Compound & Case & Method & Remark & Core-level Zr 3d5/2 binding energy (from the vacuum level of the adsorbate-free surface, calibrated to one measured line) [eV] \\
\hline
hydroxylated monoclinic ZrO₂(1̄11) surface (4.5 bridging OH/nm²) & surface Zr atom (bonded to 6 O, and to S of the adsorbate; 1.3 Å below the adsorbate-free surface's top heavy atom) beside intact adsorbed BuSH, adsorption density 0.75 nm⁻² & HSE06 ΔSCF on r²SCAN+rVV10 geometries & its lab check passed, but had no case like this; its calibration, in a metal, may not carry over; at best metastable, as a reacted form is lower; a bond of the surface opens; less sure for a transition metal in a compound & 186.29 \\